Computed values

1. Sr2AgCuS4 [C2/m]: PET-OMAD-S (machine-learned potential) lowest optical phonon at the zone centre (negative if imaginary) -52.47 cm⁻¹
2. PdIn [No. 191]: DFT-HSE06 lowest optical phonon at the zone centre (negative if imaginary) 64.66 cm⁻¹
3. LaSc2Ga2N5 [R-3m]: PET-OMAD-S (machine-learned potential) lowest optical phonon at the zone centre (negative if imaginary) -49.69 cm⁻¹
4. Hf$_3$ZrCN$_3$ [No. 221], biaxially strained by +1.6% in the (110) plane: PET-OMat-S (machine-learned potential) lowest optical phonon at the zone centre (negative if imaginary) 138.1 cm⁻¹
5. LaAlCN$_2$O$_2$ [No. 156]: DFT-PBEsol lowest optical phonon at the zone centre (negative if imaginary) -180.1 cm⁻¹, mean electronic relative permittivity 4.672, long-wavelength refractive index (mean over directions) 2.161, birefringence (extraordinary less ordinary index) 0.444
6. La$_2$Ag$_2$O$_5$ [No. 12], pressure: 4 GPa: DFT-r2SCAN lowest optical phonon at the zone centre (negative if imaginary) 68.76 cm⁻¹
7. GaAl$_2$Bi$_3$ [No. 31]: PET-OMat-S (machine-learned potential) (remark: metallic, and in good metals electrons carry most of the heat; the lattice part leaves out scattering by electrons, so may be too high) lowest optical phonon at the zone centre (negative if imaginary) 29.82 cm⁻¹, mean lattice thermal conductivity at 300 K 10.28 W/(m K), mean lattice thermal conductivity at 300 K with a single isotope of each element 10.29 W/(m K)
8. Hf$_2$Nb$_3$N$_4$ [No. 164]: DFT-PBEsol lowest optical phonon at the zone centre (negative if imaginary) 59.35 cm⁻¹
9. BaZn2GaSn [I4mm]: DFT-HSE06 lowest optical phonon at the zone centre (negative if imaginary) 47.56 cm⁻¹
10. Ag$_2$SnGeBr$_6$ [No. 146]: DFT-r2SCAN lowest optical phonon at the zone centre (negative if imaginary) 25.83 cm⁻¹
11. BaCdCu$_2$Zn [No. 119], in the unit cell of BaCdAu$_2$Zn: DFT-r2SCAN lowest optical phonon at the zone centre (negative if imaginary) 57.18 cm⁻¹
12. HfTaZn$_2$ [No. 123]: PET-OMat-S (machine-learned potential) lowest optical phonon at the zone centre (negative if imaginary) 98.56 cm⁻¹